TiMg2SiO6 [Cm] was studied in AM05, where its lowest zone-centre optic mode frequency (negative when imaginary) equals 116.3 1/cm.
Within PBEsol, CuPt-ordered AlInP2 is found to have a lowest zone-centre optic mode frequency (negative when imaginary) of 74.88 1/cm and a mean high-frequency relative permittivity of 9.495.
Within CHGNet 0.3.0 (machine-learned potential), AlFeBi2O6 [P4/mmm] is found to have a lowest zone-centre optic mode frequency (negative when imaginary) of -225.5 1/cm.
Pt3Ga2Sb2 [C2/m] was studied in PET-OMat-S (machine-learned potential), where its lowest zone-centre optic mode frequency (negative when imaginary) equals 42.49 1/cm.
ZrHfCN [P3m1] was studied in PET-OMAD-S (machine-learned potential), where its lowest zone-centre optic mode frequency (negative when imaginary) equals 113.3 1/cm.
FeSi-type OsSi [P213] was studied in MACE-MPA-0 (machine-learned potential), where its lowest zone-centre optic mode frequency (negative when imaginary) equals 85.92 1/cm.
CdHgSb [F-43m] was studied in PBEsol, where its lowest zone-centre optic mode frequency (negative when imaginary) equals 75.84 1/cm.
lanthanum dicarbide [I4/mmm] (keeping the YC2 lattice) was studied in r2SCAN, where its lowest zone-centre optic mode frequency (negative when imaginary) equals 370.6 1/cm.